Calculated properties

1. Ca2Pd2Mg intermetallic (space group Immm, #71): HISS near-Fermi-level density of states (DOS, window half-width ≈ 0.2 eV) 0.336 states/eV per atom
2. hafnium tungsten oxide (Hf3WO8) (space group Immm, #71), in the Ir3WO8 lattice: MS-B86bl near-Fermi-level density of states (DOS, window half-width ≈ 0.4 eV) 0.459 states/eV per atom
3. Pb2 S1 Sc2 Te4 (space group R3m, #160): rVV10 elastic modulus C33 37.30 GPa, elastic modulus C44 9.92 GPa, ν_VRH 0.309
4. Al1 As4 Ga4 N1 (space group R3m, #160): DFT (LDA) average volume per atom 19.9 A^3/atom
5. Bi4 Sb1 Y5 (space group Immm, #71): DFT-PBEsol bulk modulus K 61 GPa
6. Al1 As2 Ga3 N2 (space group P3m1, #156): MN15-L calculated Eg 0.00 eV
7. ordered Ge0.25Sn0.75O2 (space group Pmmm, #47), in the HfSn3O8 lattice: DFT-HSE06 calculated Eg^dir 1.885 eV
8. YCuW2O8 (space group P-1): DFT-HSE06 calculated Eg^dir 2.761 eV
9. half-Heusler LiMgN: PET-OMat-S (machine-learned potential) average volume per atom 10.5 A^3/atom
10. ZnIr2Sn2 intermetallic (space group P-3m1, #164): DFT-r2SCAN near-Fermi-level density of states (DOS, window half-width ≈ 0.2 eV) 0.359 states/eV per atom, direction-averaged Drude plasma frequency 5.466 eV, ωp (basal plane) 6.051 eV, intraband plasma energy for polarisation parallel to the c axis 4.048 eV, product of resistivity and electron mean free path, averaged over directions 12.78 10⁻¹⁶ Ω m², ρλ figure of merit for basal-plane transport 10.40 10⁻¹⁶ Ω m²
11. Al2 N1 P1 (space group R3m, #160), (0001)-plane biaxial strain: -4.5%: DFT-r2SCAN calculated Eg 0.00 eV
12. Cd1 In1 P1 Se1 (space group R3m, #160): DFT-PBEsol average volume per atom 26.7 A^3/atom
13. Al4 C2 Mn1 V3 Y2 (space group Fmmm, #69): r²SCAN+rVV10 (remark: not the ground state) ΔHf -0.41 eV/atom
14. ZrS (space group P4/nmm), +1.6% biaxial strain in the (110) plane: optB88-vdW near-Fermi-level density of states (DOS, window half-width ≈ 0.2 eV) 0.732 states/eV per atom, strain-induced change in total energy 7.975 meV atom⁻¹, average of the two in-plane principal stresses (tension taken as positive) 4.254 GPa
15. Ta3Ir5 intermetallic (space group Amm2, #38): DFT-r2SCAN average volume per atom 15.4 A^3/atom
16. thallium cadmium rhodium chloride (TlCdRhCl6) (space group P312, #149), (10-10)-plane biaxial strain: +1%: optB88-vdW average volume per atom 28.8 A^3/atom